[HSE] Ir5Pt(100) surface in Cmmm, no. 65, d_slab = 7.7 Å (remark: doubtful): electronic density of states near the Fermi level (within about 0.2 eV) = 1.103 states/eV per atom
[GGA-PBEsol] FeCoPt4Ni4 in P4mm, (110) surface, 7.5 Å film: electronic density of states near the Fermi level (within about 0.2 eV) = 1.281 states/eV per atom, spin polarization near the Fermi level = -50.11 %, maximum spin magnetic moment on a single atom = 3.045 μ_B
[HSE] Ti4In3, thin film exposing the (0001) face, approximately 12 Å in thickness, {0001}-oriented with respect to the parent hexagonal axes: electronic density of states near the Fermi level (within about 0.2 eV) = 0.617 states/eV per atom
[HSE03] Sc5PtAu4 in P4/mmm: electronic density of states near the Fermi level (within about 0.2 eV) = 0.497 states/eV per atom
[LDA] TaV2Ru(110) surface in F-43m, no. 216, d_slab = 4.3 Å (remark: doubtful): electronic density of states near the Fermi level (within about 0.2 eV) = 1.064 states/eV per atom
[WC] MnFe8(100) surface in I4/mmm, no. 139, d_slab = 8.4 Å: electronic density of states near the Fermi level (within about 0.2 eV) = 1.468 states/eV per atom, spin polarization near the Fermi level = -4.86 %, maximum spin magnetic moment on a single atom = 2.762 μ_B
[GGA-PBEsol] Cu3Si2(0001) surface in R-3m, no. 166, d_slab = 9.8 Å: electronic density of states near the Fermi level (within about 0.2 eV) = 0.428 states/eV per atom
[HSE] Ca3YHf2As6(010) surface in C2/m, no. 12, d_slab = 17.8 Å: electronic density of states near the Fermi level (within about 0.2 eV) = 0.268 states/eV per atom
[rev-vdW-DF2] Y4ScSb5, thin film exposing the (100) face, thickness ≈ 14 Å, indexed as {310} in the underlying cubic cell, Lu substituted for the outermost Y: electronic density of states near the Fermi level (within about 0.2 eV) = 0.179 states/eV per atom
[r²SCAN] NbSiSe in P4/nmm, no. 129, 2D sheet, 2L: electronic density of states near the Fermi level (within about 0.2 eV) = 0.379 states/eV per atom
[r2SCAN+SOC] RuGeSi(001) surface in P4/nmm, no. 129, d_slab = 10.7 Å (remark: doubtful): electronic density of states near the Fermi level (within about 0.2 eV) = 0.303 states/eV per atom
[BEEF-vdW] MgYPt2, thin film exposing the (110) face, thickness: approx. 7 Å (remark: doubtful): electronic density of states near the Fermi level (within about 0.2 eV) = 0.334 states/eV per atom